InGaZnO4 (amorphous, low density, 4.75 g/cm³), O atom (bonded to 3 In; 3.05 Å from the defect) at an O vacancy (charge 0; the missing O was bonded to 3 In; nearest metals In at 1.9 Å, In at 2.0 Å, In at 3.0 Å, Zn at 3.3 Å and In at 3.6 Å) by HSE06 on r2SCAN geometries (remark: such values missed their lab check; a learned potential made the glass) => ¹⁷O quadrupolar coupling constant C_Q 4.45 MHz
a-InGaZnO (In:Ga:Zn = 4:1:1), O atom (bonded to 3 In and 1 Zn; 3.97 Å from the defect) at interstitial H (charge -1; as a hydroxyl; nearest metals Zn at 2.3 Å, In at 2.5 Å, In at 2.6 Å, In at 2.6 Å and In at 2.8 Å) by HSE06 on r2SCAN geometries (remark: such values missed their lab check; a learned potential made the glass; it may ionize in a larger cell; metals trap two of the electrons, and in HSE06 such forms are almost never as stable as charge +1) => ¹⁷O quadrupolar coupling constant C_Q 4.32 MHz
an isolated pair of neutral Ga and Se atoms, lowest electronic state found, relative to the separate atoms by scalar-relativistic Hartree-Fock (remark: not checked against measurements) => pair potential V(r) at r = 2 Å -1.270 eV
α-quartz SiO2(0001) with 9.7 geminal silanols per nm², then modified (OH replaced by Cl: 0.7 per nm²), recoil ejection of Cl from the surface, outermost Cl atom with 1 Cl-Si bond to the surface, 6.31 eV recoil along the outward surface normal, 1.44 nm² cell, 0 K, single trajectory by r2SCAN molecular dynamics => displacement of Cl along the outward surface normal after 8.8 fs 0.50 Å, displacement of Cl along the outward surface normal after 19.3 fs 1.03 Å, displacement of Cl along the outward surface normal after 31.3 fs 1.53 Å, displacement of Cl along the outward surface normal after 46.3 fs 2.03 Å, displacement of Cl along the outward surface normal after 64.3 fs 2.53 Å, displacement of Cl along the outward surface normal after 85.3 fs 3.02 Å
the reaction CH2NC* → CH2* + CN* on Ni/Si-terminated NiSi(010) (axes b < a < c) by r2SCAN+rVV10//rev-vdW-DF2 (remark: the same calculation in rev-vdW-DF2 missed its lab check) => forward barrier Ea,fwd, referenced to the adsorbed reactant 1.15 eV
gas-phase dissociative ionization e⁻ + Fe(CO)4(SMe2) → Fe(CO)3(SMe2) + CO⁺ + 2 e⁻ by r2SCAN-D4//ωB97X-D3(BJ) (remark: not checked against measurements; the double hybrid and the other functionals disagree; a ground state's spin is unsure) => thermodynamic threshold (T = 0 K) 15.53 eV
gas-phase dissociation PHEt⁺ (rearranged) → PEt + H⁺ by ωB97M-V//ωB97X-D3(BJ) (remark: not checked against measurements) => dissociation energy (T = 0 K) 8.90 eV
gaseous Zn(vinyl)2, name: divinylzinc by ωB97M-V//ωB97X-D3(BJ) => ΔE_relax (cation, neutral geometry → cation geometry) -0.50 eV